Computed values

At the DFT (r2SCAN) level, a Ga atom (bonded to 4 O; 3.04 Å from the defect) at an O vacancy (charge +2; the missing O was bonded to 1 In, 2 Ga and 1 Zn; nearest metals Ga at 2.1 Å, Ga at 2.2 Å, In at 2.7 Å, Ga at 3.0 Å and Zn at 3.1 Å) in amorphous In-Ga-Zn oxide (In:Ga:Zn = 2:1:1) (remark: not checked against measurements; a learned potential made the glass; includes a lasting rearrangement of the glass; without the cell's charged background, about 0.2 eV higher per unit of positive charge; with the core hole its sign may differ) shows an initial-state gallium 1s core-electron binding energy minus its mean value in the film without defects of -0.01 eV and an initial-state Ga 1s core-level binding energy shift relative to the same atom in the defect-free structure of 0.05 eV.